| Crystal | Space group | System | Functional | Remark | γ_surf [J/m2] | experiment |
|---|---|---|---|---|---|---|
| HfCd(110) surface | P4/nmm, #129 | 8.6 Å film | PET-MAD-S 1.6 (machine-learned potential) | - | 1.64 | - |
| beta-Ga2O3(100) surface | C2/m, #12 | 11.9 Å film | PBE | doubtful: it includes the strain energy of another functional's geometry | 0.40 | - |
| InGa5P6(010) surface | Cm, #8 | 17.5 Å film | r²SCAN | doubtful: it includes the strain energy of another functional's geometry | 0.87 | - |
| α-Nb2C(100) surface | Pnma, #62 | 21.7 Å film | PET-OMAD-S (machine-learned potential) | - | 2.97 | - |
| monoclinic WP2(100) surface | - | 14.8 Å film | PBE+rVV10L | doubtful: it includes the strain energy of another functional's geometry | 1.86 | - |
| CoNiGeSi(010) surface | P21/m, #11 | 4.9 Å film | PBEsol | - | 2.02 | - |
| PbSn(100) surface | Pmma, #51 | 9.5 Å film | PBE+SOC | doubtful: it includes the strain energy of another functional's geometry | 0.43 | - |
| ZrVP(001) surface | Pnma, #62 | 3.9 Å film | PET-MAD-S 1.6 (machine-learned potential) | - | 2.35 | - |
| Nb2CN(010) surface | Pmmn, #59 | 4.4 Å film | PBE | doubtful: it includes the strain energy of another functional's geometry | 1.28 | - |
| TiVO4(100) surface | P-421m, #113 | 9.1 Å film | PBEsol | - | 0.71 | - |
| WMo2(001) surface | Cmcm, #63 | 11.1 Å film | LDA | doubtful: it includes the strain energy of another functional's geometry | 3.52 | - |
| InGaP2 | P3m1 | (11-20) surface, 10.0 Å film | PBEsol | - | 0.62 | - |
| Y2CO(10-10) surface | R-3m, #166 | 6.0 Å film | r²SCAN | - | 2.21 | - |
| Li2ClF | P4/mmm | (110) surface, 11.8 Å film | SevenNet-0 (machine-learned potential) | - | -0.10 | - |
| AlBNSb(11-20) surface | P3m1, #156 | 6.8 Å film | vdW-DF-cx | doubtful: it includes the strain energy of another functional's geometry | 0.48 | - |
| RbLaF4 | R-3m | (11-20) surface, 6.2 Å film | LDA | - | 0.54 | - |
| Ta2NbAl9(100) surface | C2/m, #12 | 6.8 Å film | PBE | doubtful: it includes the strain energy of another functional's geometry | 1.76 | - |
| CoPtNi(010) surface | Imm2, #44 | 9.1 Å film | PET-OMat-S (machine-learned potential) | - | 2.27 | - |
| LaLuO3(100) surface | Pnma, #62 | 11.8 Å film | LDA | - | 1.29 | - |
| rutile IrO2(100) surface | - | 6.8 Å film | r2SCAN+D3(BJ) | - | 2.63 | - |
| trirutile Fe2TeO6(001) surface | - | 13.4 Å film | PBE | not the ground state | 0.87 | - |
| rock-salt HfC | Fm-3m | (110) surface, 9.7 Å film | LDA | - | 4.09 | HfC (phase not stated): mean surface energy 2.13 J/m² (1723 K, multiphase equilibrium) |
| rh-In2O3(0001) surface | - | 7.3 Å film | SevenNet-0+D3(BJ) (machine-learned potential) | - | 1.23 | - |
| TaNbC2 | P-6m2 | (11-20) surface, 7.6 Å film | PBE | - | 2.46 | - |